Computed values

Compound & Space group & System & Functional & Remark & Result \\
\hline
Zr$_5$SiSb$_3$ & P6$_3$/mcm & r²SCAN geometry & r²SCAN with spin–orbit coupling + Boltzmann transport with a constant mean free path & the same calculation in r2SCAN missed its lab check & ordinary R$_H$ at 295 K (H ∥ a, low-field limit, negative if electron-like) -22.4 ×10⁻¹⁰ m³/C; weak-field ordinary Hall constant at 295 K for a c-axis field (positive if hole-like) -3.50 ×10⁻¹⁰ m³/C; direction-averaged initial slope dρ_H/dB of the ordinary Hall resistivity at 295 K (negative if electron-like) -16.1 ×10⁻¹⁰ m³/C \\
O(2×2)/Ru(0001) surface with hcp-site O at 1/4 ML coverage & - & Ru atom (in C5H5Ru; bonded to 5 C, and to O and Ru of the surface) of the adsorbed product of the step RuCp2 → Ru(C5H5)* + C5H5*, surface coverage 0.99 nm⁻² & r²SCAN ΔSCF on r²SCAN+rVV10 geometries & not checked against measurements; the product may have lower forms; less sure for a transition metal in a compound & core-level Ru 3d5/2 binding-energy shift (relative to Ru bonded to 10 C in gaseous RuCp2, after adding the adsorbate-free surface's work function) -0.83 eV; initial-state part of the Ru 3d5/2 shift (relative to Ru bonded to 10 C in gaseous RuCp2, after adding the adsorbate-free surface's work function) 2.06 eV; final-state (screening) part of the Ru 3d5/2 shift (relative to Ru bonded to 10 C in gaseous RuCp2, after adding the adsorbate-free surface's work function) -2.89 eV \\
CH3OH adsorbed on Ir(111) precovered with 3.9 F per nm² & - & 1.03 nm² cell & rev-vdW-DF2 & - & shortest O–Ir bond length between adsorbate and surface 2.12 Å; carbon–hydrogen bond length in the adsorbate 1.10 Å; carbon–oxygen bond length in the adsorbate 1.45 Å; oxygen–hydrogen bond length in the adsorbate 1.02 Å \\
pristine RuAl (110) facet & - & surface Ru atom (bonded to 6 Al and 4 Ru, and to Si and Cl of the adsorbate; 0.2 Å above the adsorbate-free surface's top heavy atom) beside reacted SiMe3Cl (split into C2H6Si (on Ru), CH3 (on Ru) and Cl (on Al and Ru)), surface coverage 1.00 nm⁻² & PBEsol ΔSCF on r²SCAN+rVV10 geometries & its lab check passed, but had no case like this; its calibration, in a metal, may not carry over; other products may be lower & Ru 3d5/2 binding energy (referenced to the Fermi level, calibrated to one measured line) 278.95 eV \\